{"formula": "Fe3Ni8", "sg": "#12", "xc": "r2SCAN", "maximum atomic magnetic moment μ_max [μB]": 3.12, "saturation magnetic polarisation Js [T]": 1.41, "magnitude of the spin polarization at the Fermi level [%]": 66, "magnetic energy difference ΔE = E_other − EFM (lowest-energy other order) [meV per magnetic atom]": 39}
{"formula": "VPd3", "sg": "#221", "xc": "r2SCAN", "maximum atomic magnetic moment μ_max [μB]": 1.86, "saturation magnetic polarisation Js [T]": 0.00, "magnitude of the spin polarization at the Fermi level [%]": 0.00, "magnetic energy difference ΔE = E_other − EFM (lowest-energy other order) [meV per magnetic atom]": -82}
{"formula": "Ba3Mn2TiO9", "sg": "#166", "xc": "r2SCAN+U", "maximum atomic magnetic moment μ_max [μB]": 2.59, "saturation magnetic polarisation Js [T]": 0.00, "magnetic energy difference ΔE = E_other − EFM (lowest-energy other order) [meV per magnetic atom]": -51.3}
{"formula": "Ti2NbPd", "sg": "#225", "xc": "r2SCAN", "remark": "the magnetic order is undecided", "maximum atomic magnetic moment μ_max [μB]": 0.11, "saturation magnetic polarisation Js [T]": 0.03, "magnitude of the spin polarization at the Fermi level [%]": 15, "magnetic energy difference ΔE = E_other − EFM (lowest-energy other order) [meV per magnetic atom]": 1}
{"formula": "MnTi2S6", "sg": "#12", "xc": "r2SCAN", "remark": "the magnetic order is undecided", "maximum atomic magnetic moment μ_max [μB]": 2.95, "saturation magnetic polarisation Js [T]": 0.00, "magnetic energy difference ΔE = E_other − EFM (lowest-energy other order) [meV per magnetic atom]": -1}
{"formula": "Ag6MoCl12", "sg": "#148", "xc": "r2SCAN", "remark": "the magnetic order is undecided", "maximum atomic magnetic moment μ_max [μB]": 0.59, "saturation magnetic polarisation Js [T]": 0.00, "magnitude of the spin polarization at the Fermi level [%]": 66, "magnetic energy difference ΔE = E_other − EFM (lowest-energy other order) [meV per magnetic atom]": -1}
{"formula": "Fe3CrV4O16", "sg": "#10", "xc": "r2SCAN+U", "maximum atomic magnetic moment μ_max [μB]": 4.00, "saturation magnetic polarisation Js [T]": 0.08, "magnetic energy difference ΔE = E_other − EFM (lowest-energy other order) [meV per magnetic atom]": -20}
{"formula": "Zn2VO4", "sg": "Imma", "xc": "r2SCAN", "maximum atomic magnetic moment μ_max [μB]": 0.77, "saturation magnetic polarisation Js [T]": 0.00, "magnetic energy difference ΔE = E_other − EFM (lowest-energy other order) [meV per magnetic atom]": -15}
{"formula": "Mg4VO5", "sg": "#166", "xc": "r2SCANh", "maximum atomic magnetic moment μ_max [μB]": 2.16, "saturation magnetic polarisation Js [T]": 0.00, "magnetic energy difference ΔE = E_other − EFM (lowest-energy other order) [meV per magnetic atom]": -311}
{"formula": "GeVF5", "sg": "#15", "xc": "r2SCAN+U", "remark": "the magnetic order is undecided", "maximum atomic magnetic moment μ_max [μB]": 1.52, "saturation magnetic polarisation Js [T]": 0.24, "magnetic energy difference ΔE = E_other − EFM (lowest-energy other order) [meV per magnetic atom]": 0.0}
{"formula": "Mn3FeS6", "sg": "#6", "xc": "HSE06", "maximum atomic magnetic moment μ_max [μB]": 4.39, "saturation magnetic polarisation Js [T]": 0.00, "magnetic energy difference ΔE = E_other − EFM (lowest-energy other order) [meV per magnetic atom]": -55}
{"formula": "Ca3Zn", "sg": "Cmcm", "xc": "r2SCAN", "remark": "the magnetic order is undecided", "maximum atomic magnetic moment μ_max [μB]": 0.10, "saturation magnetic polarisation Js [T]": 0.02, "magnitude of the spin polarization at the Fermi level [%]": 2}
{"formula": "Fe13Ti7O30", "sg": "P1", "xc": "r2SCAN+U", "maximum atomic magnetic moment μ_max [μB]": 3.93, "saturation magnetic polarisation Js [T]": 0.27, "magnetic energy difference ΔE = E_other − EFM (lowest-energy other order) [meV per magnetic atom]": -101}
{"formula": "GdB", "sg": "Cmcm", "xc": "r2SCAN", "maximum atomic magnetic moment μ_max [μB]": 7.17, "saturation magnetic polarisation Js [T]": 0.00, "magnitude of the spin polarization at the Fermi level [%]": 0.00, "magnetic energy difference ΔE = E_other − EFM (lowest-energy other order) [meV per magnetic atom]": -28}
{"formula": "Fe2Co3Al", "sg": "#65", "xc": "r2SCAN", "maximum atomic magnetic moment μ_max [μB]": 3.02, "saturation magnetic polarisation Js [T]": 1.70, "magnitude of the spin polarization at the Fermi level [%]": 97, "magnetic energy difference ΔE = E_other − EFM (lowest-energy other order) [meV per magnetic atom]": 177}
{"formula": "VSiO4", "sg": "#141", "xc": "r2SCAN", "maximum atomic magnetic moment μ_max [μB]": 0.88, "saturation magnetic polarisation Js [T]": 0.00, "magnetic energy difference ΔE = E_other − EFM (lowest-energy other order) [meV per magnetic atom]": -4}
{"formula": "ZnSc4N3", "sg": "#194", "xc": "r2SCAN", "remark": "the magnetic order is undecided", "maximum atomic magnetic moment μ_max [μB]": 0.04, "saturation magnetic polarisation Js [T]": 0.03, "magnitude of the spin polarization at the Fermi level [%]": 42, "magnetic energy difference ΔE = E_other − EFM (lowest-energy other order) [meV per magnetic atom]": 1}
{"formula": "CeCo9Ge4", "sg": "#140", "xc": "r2SCAN", "remark": "the magnetic order is undecided", "maximum atomic magnetic moment μ_max [μB]": 1.85, "saturation magnetic polarisation Js [T]": 0.88, "magnitude of the spin polarization at the Fermi level [%]": 3, "magnetic energy difference ΔE = E_other − EFM (lowest-energy other order) [meV per magnetic atom]": 5}
{"formula": "MgCo4Zn", "sg": "F-43m", "xc": "r2SCAN", "maximum atomic magnetic moment μ_max [μB]": 1.86, "saturation magnetic polarisation Js [T]": 1.02, "magnitude of the spin polarization at the Fermi level [%]": 60, "magnetic energy difference ΔE = E_other − EFM (lowest-energy other order) [meV per magnetic atom]": 107}
{"formula": "MnCuAl2", "sg": "#123", "xc": "r2SCAN", "maximum atomic magnetic moment μ_max [μB]": 3.05, "saturation magnetic polarisation Js [T]": 0.00, "magnitude of the spin polarization at the Fermi level [%]": 0.00, "magnetic energy difference ΔE = E_other − EFM (lowest-energy other order) [meV per magnetic atom]": -22}
{"formula": "Ho6SbO12", "sg": "#148", "xc": "r2SCAN", "remark": "4f moments left out", "maximum atomic magnetic moment μ_max [μB]": 0.16, "saturation magnetic polarisation Js [T]": 0.05, "magnitude of the spin polarization at the Fermi level [%]": 100, "magnetic energy difference ΔE = E_other − EFM (lowest-energy other order) [meV per magnetic atom]": 14}
{"formula": "Bi2Cu(SeO3)4", "sg": "#14", "xc": "r2SCAN", "remark": "the magnetic order is undecided", "maximum atomic magnetic moment μ_max [μB]": 0.67, "saturation magnetic polarisation Js [T]": 0.04, "magnetic energy difference ΔE = E_other − EFM (lowest-energy other order) [meV per magnetic atom]": 0.0}
{"formula": "K2VS2F", "sg": "#10", "xc": "r2SCAN", "maximum atomic magnetic moment μ_max [μB]": 1.40, "saturation magnetic polarisation Js [T]": 0.00, "magnetic energy difference ΔE = E_other − EFM (lowest-energy other order) [meV per magnetic atom]": -57}
{"formula": "Ba6Ni5O15", "sg": "R32", "xc": "r2SCAN", "remark": "the magnetic order is undecided", "maximum atomic magnetic moment μ_max [μB]": 1.62, "saturation magnetic polarisation Js [T]": 0.06, "magnetic energy difference ΔE = E_other − EFM (lowest-energy other order) [meV per magnetic atom]": 0.0}